[HSE06 hybrid DFT] PtRaCl₆ [R3̄m, No. 166]: calculated band gap = 3.04 eV
[HSE06 hybrid DFT] Ag₄V₃Hf₃ [Amm2, No. 38]: calculated band gap = 0.00 eV
[r2SCAN meta-GGA] Co₂Fe [P3̄m1, No. 164], (101̄0) face, 10.2 Å film: calculated band gap = 0.00 eV
[HSE06 hybrid DFT] Os2PO5 [I41/amd]: calculated band gap = 0.00 eV
[HSE06 hybrid DFT] Ir₂YO₆ [P3̄1m, No. 162] (remark: not the ground state): calculated band gap = 0.36 eV
[HSE06 hybrid DFT] Zn₂Cd₃S₅ [C2, No. 5]: calculated band gap = 2.45 eV
[r2SCAN meta-GGA] Sc2MnC2 [C2/m]: calculated band gap = 0.00 eV
[vdW-DF3-opt1] Al₄NiLa₂Ge₂ [I4/mmm, No. 139], (1 0 1) face, 16.6 Å film: calculated band gap = 0.00 eV
[r2SCAN meta-GGA] Mn₂AsSb [P6̄m2, No. 187]: calculated band gap = 0.00 eV
[HSE06 hybrid DFT] Ge₂Si₁₀H₃, nanosheet, with Cl for the outermost H: calculated band gap = 1.17 eV
[HSE06 hybrid DFT] Cs2FeF6 [P-3m1], (11-20) surface, 9.1 Å film: calculated band gap = 1.91 eV
[DFT (PBEsol)] Au₂AgK₃As₂ [C2/m, No. 12]: calculated band gap = 0.72 eV
[HSE06 hybrid DFT] Fe₂Ti₅Ta [P4̄m2, No. 115]: calculated band gap = 0.00 eV
[vdW-DF-C09] La₂CaP [R3̄m, No. 166], (112̄0) face, 8.0 Å film: calculated band gap = 0.00 eV
[DD-r²SCANH] tantalum(V) oxide [C2/m, No. 12]: calculated band gap = 5.96 eV; vs expt.: Ta2O5 (phase not stated): band gap = 4.0 eV (approximate)
[HSE06 hybrid DFT] Ta4TiNb4 [Fmmm]: calculated band gap = 0.00 eV